Calculated properties

## orthorhombic BaSiO3, at 6 GPa
rigid-ion Morse (force field) results
volume: 14.5 Å³ per atom